According to r2SCAN ΔSCF on r2SCAN+rVV10 geometries, a surface W atom (bonded to O and 10 W, and to 2 O of the adsorbate; 1.1 Å below the adsorbate-free surface's top heavy atom) beside reacted RuO4 (split into O2Ru (on W) and 2 × O (on W)) on W(110)-(2×1) with 0.5 ML of O in threefold hollow sites (surface coverage 0.88 nm⁻²) (remark: its lab check passed, but had no case like this; other products may be lower) has a core-level W 4f7/2 binding energy (from the Fermi level, calibrated to one measured line) of 31.95 eV, a core-level W 4f7/2 binding-energy shift (relative to the substrate's own line) of 0.56 eV, an initial-state part of the W 4f7/2 shift (relative to the substrate's own line) of 0.67 eV and a final-state (screening) part of the W 4f7/2 shift (relative to the substrate's own line) of -0.11 eV.